DFT results

| Compound | Symmetry | Theory | Computed smallest valence-to-conduction band separation at the same k-point [eV] | Computed band gap in the presence of spin-orbit coupling [eV] |
|---|---|---|---|---|
| Mn2HfTiO6 | R3 | r²SCAN+U | 2.66 | 2.56 |